Calculated properties

According to r2SCAN+rVV10, the band of the O-H stretch of OH bonded to two Zn (one mode per cell) at the reacting site after the step O-H* + O-SiH2(NEt2)* → (O)2SiH2* + HNEt2 (earlier: SiH2(NEt2)2 binds at O-H and loses NEt2 as HNEt2) on amorphous InGaZnO4 with 6.9 OH per nm² (1.2 nm² cell) (remark: such values missed their lab check in r2SCAN+rVV10; one small patch, and a learned potential made the glass; the product may have lower forms) has a band position (harmonic approximation) of 3770 cm-1, an anharmonic frequency (Morse estimate) of 3579 cm-1 and a harmonic frequency with H replaced by D of 2745 cm-1.
According to r²SCAN, a Zn atom (with a share of the trapped electrons; neighbours O at 1.89, 2.05 and 2.07 Å; nearest metal In at 2.46 Å; 3.06 Å from the defect) at an O vacancy holding one H (charge -1; as H on metal; the missing O was bonded to 3 Zn; nearest metals Zn at 1.7 Å, Zn at 1.7 Å, Zn at 2.8 Å, Zn at 3.1 Å and In at 3.1 Å) in amorphous InZnO_x (In/Zn = 1/2) (remark: a learned potential made the glass; it may ionize in a larger cell; metals trap two of the electrons, and in HSE06 such forms are almost never as stable as charge +1; includes a lasting rearrangement of the glass) has a change in s-orbital occupation in the atomic sphere relative to the same atom in the defect-free structure of 0.10.
According to optB88-vdW//rev-vdW-DF2, the elementary step H2* → 2 H* on the Ni/Si-terminated (111) surface of NiSi bearing 6.9 preadsorbed Cl per nm² (slab cell with a surface area of 1.16 nm²) (remark: not checked against measurements; the layer rearranges into a higher form than its reference, and a lower one may exist) has a reaction energy at infinite separation of the adsorbed species of 0.16 eV.
According to r2SCAN on HSE06 geometries, the H interstitial complexed with a C atom occupying a B lattice site in hexagonal boron nitride (at the measured lattice, charge +1, spin 1/2, about C3v symmetry, nucleus: B with 3 N at 1.44 to 1.47 Å, 2.37 Å from the atom with the most spin, mean of 3 alike) (remark: this charge is never the stable one) has a boron-11 quadrupole coupling constant (QCC) of 3.73 MHz and a site spin magnetisation (Voronoi-cell integration) of 0.003 electrons.
At the HSE06 ΔSCF on r2SCAN geometries level, a Zr atom occupying a Ga lattice site complexed with a Be atom occupying a Ga lattice site in monoclinic gallium sesquioxide (charge 0, on the Ga site with 4 O at 1.84 to 1.87 Å and the Ga site with 6 O at 1.94 to 2.08 Å, atom: Be with 4 O at 1.62 to 1.74 Å, part of the defect) (remark: such values missed their lab check, which had only other elements) shows a Be 1s core-level binding energy shift relative to substitutional Be on the Ga site in charge state -1 of 0.50 eV.
According to r2SCAN+rVV10, ZrO2 (Pca2₁) doped with Sn at 6.25% of the cation sublattice ((001) film, εxx = εyy = -2%, single SQS cell (Zr30Sn2O64)) has a Q_Bader(Sn), mean of 2.62 e, a Q_Bader(Zr), mean of 2.69 e and a Q_Bader(O), mean of -1.34 e.
At the transition-state theory on PBEsol with r2SCAN+rVV10's prefactor level, an isolated rhenium adatom at a B step on Re(0001) (remark: the same calculation in r2SCAN+rVV10 missed its lab check on barriers) shows a ledge-diffusion hop rate per path along the step bottom at 25 °C of 120 s⁻¹, a ledge-diffusion hop rate per path along the step bottom at 100 °C of 13000 s⁻¹, a ledge-diffusion hop rate per path along the step bottom at 250 °C of 2.7e+06 s⁻¹ and a ledge-diffusion hop rate per path along the step bottom at 400 °C of 5.2e+07 s⁻¹.
According to r²SCAN, B on C's site next to Cl on C's site in 4H-SiC (P63mc) (4H polytype, charge -1, C1 symmetry, local vibrational mode: the only one, mainly a stretch of Si-B) (remark: may lie within the host's longitudinal optical band) has an isotopic shift Δν in the harmonic approximation (¹⁰B relative to ¹¹B at the B atom of the defect) of 32.3 cm-1 and a Δω_harm (²⁸Si→³⁰Si, one Si at 1.85 Å from defect B) of -4.0 cm-1.
At the PBE0-D3(BJ)//ωB97X-D3(BJ) level, the gas-phase dissociative electron attachment e⁻ + InCl2(iPr-amd) → InCl(iPr-amd)⁻ + Cl (iPr-amd: N,N'-diisopropylacetamidinato) (remark: not checked against measurements) shows a 0 K thermochemical threshold energy of 1.92 eV.
According to DD-PBE0 on r2SCAN geometries, an interstitial Ir atom in organosilicate glass (SiCOH) with 25% CH2 bridges (average of the lowest-energy sites of the cells) (remark: not checked against measurements; the glass is a bond-switching model; this method may prefer other sites) has a (+/0) charge transition level above the VBM of 4.07 eV and a (0/-) charge transition level above the VBM of 5.21 eV.
At the r2SCAN+rVV10 level, a free-standing fluorite (Fm-3m) CeO2(111) slab with 5 cation layers (relaxed in-plane lattice parameters, as-cut surface areas, clean surfaces) (remark: not checked against measurements) shows a ⟨q_Bader⟩ of cations in cation layer 1 (surface layer = 1, average of both faces) of 2.37 e, a ⟨q_Bader⟩ of cations in cation layer 2 (surface layer = 1, average of both faces) of 2.38 e and a ⟨q_Bader⟩ of cations in cation layer 3 (surface layer = 1, average of both faces) of 2.38 e.
At the GGA-PBEsol level, the band of the skeletal bend at CH bonded to two C and Hf (the lower in wavenumber of 2 such; 4 modes per cell) at the reacting site before the step O-Hf(C5H5)2Cl* + H2O → O-Hf(C5H5)2(OH)* + HCl (earlier: HfCp2Cl2 binds at O-H and loses Cl as HCl) on α-cristobalite SiO2(101) with 4.9 single silanols per nm² (1.6 nm² cell) (remark: such values missed their lab check in r2SCAN+rVV10) shows an intensity-weighted centroid of the harmonic frequencies of 610 cm-1.
According to rev-vdW-DF2//r2SCAN+rVV10, the reaction O-H* + O-Zr(C5H5)(NMe2)2* → (O)2Zr(C5H5)(NMe2)* + HNMe2 (later ligand exchange; following O-H* + ZrCp(NMe2)3 → O-Zr(C5H5)(NMe2)2* + HNMe2; the grafted Zr is bonded to one O of the surface; one surface proton has also moved) on amorphous Ta2O5 with 4.7 OH/nm² (in-plane supercell area 1.27 nm²) (remark: r2SCAN+rVV10 missed its lab check on barriers; a higher saddle may lie on the way; one patch of a glass that a learned potential made; the forward barrier counts from a state in which a bond has already changed; the saddle covers only a later part of the step; the saddle may be that of another motion; the starting surface has a lower form) has an activation energy from the start of the reaction path of 0.20 eV and an energetic span of the reaction path, desorption included (largest rise from any state to a later one) of 0.77 eV.
According to r2SCAN on HSE06 geometries, an Y atom occupying a Zr lattice site complexed with a Cl atom occupying an O lattice site in monoclinic zirconium(IV) oxide (charge +1, spin 1/2, on the O site with 3 Zr at a mean 2.09 Å, about C1 symmetry, nucleus: Zr with 6 O at 2.04 to 2.23 Å and 1 Cl at 2.57 Å, 4.92 Å from the atom with the most spin) (remark: this charge is never the stable one; the isotropic part lacks core polarization; in a test radical the isotropic part was over 25% off the all-electron value) has an anisotropic component (A∥ − A_iso)/2 of the ⁹¹Zr hyperfine tensor of -3.67 MHz.
At the r2SCAN on HSE06 geometries level, N on O's site next to Zr on Al's site in alpha-Al2O3 (R-3c) (charge -1, spin 1/2, about C1 symmetry, nucleus: Al with 6 O at 1.84 to 2.00 Å, 3.47 Å from the atom with the most spin) shows an e²qQ/h of ²⁷Al of -6.60 MHz and a site spin magnetisation (Voronoi-cell integration) of 0.005 electrons.
At the HSE06 ΔSCF on r2SCAN+rVV10 geometries level, a Cl atom (bonded to O of the surface) of reacted Cl2 (split into Cl (on Hf) and Cl (on O)) on pristine monoclinic HfO2(001) (surface concentration Γ = 0.95 nm⁻²) (remark: its lab check passed, but had no case like this; the surface is metastable, as it has a lower form; other products may be lower; less sure, as electrons probably drifted into a level that the hole pulls down) shows a binding energy Eb of the chlorine 2p3/2 level with respect to the vacuum level of the surface without adsorbates (calibrated to one measured line) of 206.67 eV.
At the r²SCAN level, IrSi (iridium monosilicide) (#62) (isostructural with MnP, axes chosen so that b < a < c, pulled parallel to [001], only the axial stress nonzero) shows a true stress at 1% tensile strain of 2.15 GPa, a true stress at 2.5% tensile strain of 5.48 GPa, a true stress at 5% tensile strain of 10.5 GPa, a true stress at 7.5% tensile strain of 15.3 GPa, a true stress at 10% tensile strain of 19.3 GPa and a true stress at 12.5% tensile strain of 22.8 GPa.
At the r2SCAN-D4//ωB97X-D3(BJ) level, the gas-phase ion-pair formation e⁻ + Cr(C2Me2)(CO)4 → Cr(C2Me2)(CO)3⁻ + CO⁺ + e⁻ (C2Me2: 2-butyne) (remark: not checked against measurements) shows a 0 K thermochemical threshold energy of 13.79 eV.
At the r2SCAN+rVV10 level, the reaction Si-O + HF → Si-F + H-O of one molecule with one Si-O bond in La2Si2O7 in non-crystalline form (at one 1.61 Å bond picked as typical, with the attacked Si bonded to 4 O, and the leaving O to 1 Si and 3 La at angles of 94°, 96° and 145° to the bond, at the transition state) (remark: a learned potential made the glass; other bonds change too; the attacked bond doesn't fully break) shows a q_Bader(attacked Si) of 3.22 e, an atoms-in-molecules (AIM) net charge of the leaving oxygen of -1.52 e, a partial charge (Bader) on the molecule's F of -0.80 e and a Bader charge on the transferred H atom of 0.67 e.
At the transition-state theory with Eckart tunneling on ωB97M-V//ωB97X-D3(BJ) level, the gas-phase ligand exchange Ti(CH3)Cl3 + BCl3 → TiCl4 + BCl2CH3 (remark: not checked against measurements) shows a log10 k at 100 °C (high-pressure limit, k in cm³ molecule⁻¹ s⁻¹) of -26.7, a log10 k at 200 °C (high-pressure limit, k in cm³ molecule⁻¹ s⁻¹) of -24.3, a log10 k at 300 °C (high-pressure limit, k in cm³ molecule⁻¹ s⁻¹) of -22.8 and a log10 k at 400 °C (high-pressure limit, k in cm³ molecule⁻¹ s⁻¹) of -21.6.
At the LAK on r2SCAN geometries level, a Ga atom (neighbours O at 1.83, 1.87 and 1.91 Å; H at 1.65 Å; nearest metal Zn at 2.89 Å; 1.65 Å from the defect) at an O vacancy holding one H (charge -1; as H on metal; the missing O was bonded to 2 Ga and 1 Zn; nearest metals Ga at 1.4 Å, Zn at 1.8 Å, Ga at 2.2 Å, Ga at 3.1 Å and Ga at 3.2 Å) in amorphous GaZnO_x (Ga/Zn = 2/1) (remark: such values missed their lab check; a learned potential made the glass; metals trap two of the electrons) shows a ⁷¹Ga NMR quadrupolar coupling parameter C_Q of 26.0 MHz and an electric-field-gradient (EFG) asymmetry η of 0.58.
According to rev-vdW-DF2//r2SCAN+rVV10, the reaction 1/2 I2(g) → I(surface) on bare Rh(111) following iodine adsorption, 12.1 × 10¹⁴ cm⁻² I added (0.75 nm² slab cell) (remark: r2SCAN+rVV10 missed its lab check; a rebuilt layer, which a real surface needn't reach; r2SCAN+rVV10's magnetism here may be an artefact) has an average reaction energy from zero to this coverage of -1.09 eV and a mean ΔE_rxn from 8.0 nm⁻² up to this coverage of -0.39 eV.
At the HSE06 on r2SCAN geometries level, an O atom (bonded to 3 In; 3.25 Å from the defect) at interstitial H (charge +1; as a hydroxyl; nearest metals In at 2.5 Å, Ga at 2.5 Å, Zn at 2.9 Å, In at 2.9 Å and In at 3.1 Å) in non-crystalline In–Ga–Zn oxide with [In]:[Ga]:[Zn] = 5:1:3 (remark: such values missed their lab check; a learned potential made the glass; includes a lasting rearrangement of the glass) shows a NQCC C_Q for ¹⁷O of 4.70 MHz.
According to HSE06 on r2SCAN+rVV10 geometries, Al0.75Sc0.25N with 4.17% of anion sites occupied by As, in the layered hexagonal form held flat (σ = 0, single SQS configuration, Al36Sc12N46As2) (remark: this method missed its lab check) has a calculated Eg (counting any defect levels) of 2.45 eV.